- SrCaZn (P4/nmm): DFT-r2SCAN unscreened Drude plasma energy 3.98 eV, smallest principal Drude plasma energy ħω_p 3.67 eV, lowest-energy plasmon 9.56 eV, quasi-static Q$_{LSPR}$ (−ε$_1$/ε$_2$) at 633 nm 1.5, percentage of solar radiation absorbed by an opaque slab 32 %, luminous transmittance T$_{lum}$ for a 10 nm thin film 56 %
- BaSr$_2$GaO$_4$F (I4/mcm): DFT-r2SCAN electron DOS mass m$_{de}$ 0.41 m0, 300 K effective density of conduction-band states N$_C$ 6.6e+18 per cm³, energy distance from the lowest conduction band to the next 1.10 eV, hole effective mass 3.1 m0, valence-band density-of-states effective mass 6.1 m0, N$_v$ at 300 K 3.8e+20 per cm³